First-principles data

HSE run on monoclinic Rb2PF8 [C2/m, #12] finished: theoretical Eg = 4.34 eV
r2SCAN+rVV10 run on trigonal CrRbTe2 [P-3m1, #164] finished: volume = 30.6 Å^3/atom
r2SCAN+U run on triclinic CrZnY2O6 [P-1, #2] finished: volume = 11.2 Å^3/atom
r²SCAN run on hexagonal GaMn6CaGe5 [P-6m2, #187] finished: Mn 3d electron count per atom (filled states) = 5.7, band center ε_3d − EF of occupied Mn states = -2.66 eV, Ga 4s electron count per atom (filled states) = 1.3, band center ε_4s − EF of occupied Ga states = -6.45 eV, Ga 4p electron count per atom (filled states) = 2.3, band center ε_4p − EF of occupied Ga states = -3.47 eV
HSE run on monoclinic La3GeTe2 [C2/c, #15] finished: theoretical SOC-corrected band gap = 0.00 eV
r²SCAN run on YRh4Bi [F-43m] finished: volume = 17.6 Å^3/atom
r²SCAN run on La2InSi2 [Pbam] finished: average Bader volume of La = 23.9 Å³, average Bader volume of In = 31.7 Å³, average Bader volume of Si = 24.3 Å³
r²SCAN run on LaCoIrP2 [I-4m2] finished: second-order elastic constant C11 = 196 GPa, second-order elastic constant C12 = 62.8 GPa, second-order elastic constant C13 = 102 GPa, second-order elastic constant C33 = 153 GPa, second-order elastic constant C44 = 29.9 GPa, second-order elastic constant C66 = 87.5 GPa
r²SCAN run on tetragonal Pt7ScCa2Ge3 [I-4m2, #119] finished: DOS at EF = 0.29 per eV per atom
r²SCAN run on tetragonal Pd3MgCa2Sb4 [P-4m2, #115] finished: Mg quadrupolar coupling magnitude = 1.64 MHz, highest-frequency Mg NQR line = 0.493 MHz
r²SCAN run on orthorhombic GaCuPtPd [Pmmm, #47] finished: ωp = 4.48 eV, root-mean-square Fermi velocity = 8.05 ×10⁵ m/s, resistivity–mean free path product (ρλ) = 20.3 ×10⁻¹⁶ Ω m², plasma frequency along the direction where it is lowest = 3.62 eV, maximum plasma energy ħω_p = 5.58 eV, electrical resistivity times electron mean free path (ρ·λ) for transport along the best axis = 13.8 ×10⁻¹⁶ Ω m²
r2SCAN+rVV10 run on orthorhombic ScHgF5 [Immm, #71] finished: electron mass parallel to the c-axis = 0.51 m_e, electron effective mass along [100] = 0.81 m_e, electron m* (∥ b) = 0.95 m_e
r²SCAN run on tetragonal GaRh2SrSi [P4/nmm, #129] finished: second-order elastic constant C11 = 183 GPa, second-order elastic constant C12 = 84.9 GPa, second-order elastic constant C13 = 101 GPa, second-order elastic constant C33 = 170 GPa, second-order elastic constant C44 = 53.3 GPa, second-order elastic constant C66 = 61.2 GPa
r²SCAN run on Ba2Ir3Al9 [C2/c] finished: nearest-neighbour bond length d(Ir–Al) = 2.58 angstrom, nearest-neighbour spacing d(Al–Al) = 2.61 angstrom, nearest-neighbour bond length d(Ba–Al) = 3.14 angstrom
r²SCAN run on rhombohedral CoFe6Ge [R-3m, #166] finished: DOS at EF = 0.54 per eV per atom
r2SCAN+U run on In2VF4 [Pbam] finished: In 5s electron count per atom (filled states) = 1.6, band center ε_5s − EF of occupied In states = -3.81 eV, In 5p electron count per atom (filled states) = 0.7, band center ε_5p − EF of occupied In states = -4.81 eV, V 3d electron count per atom (filled states) = 3.4, band center ε_3d − EF of occupied V states = -1.17 eV